Simulation summary

We ran HSE06@PBE on a (110)-oriented cristobalite-like GeSe2 surface (I-42d) (14.3 Å film) and found that its CBM depth below vacuum is 4.44 eV.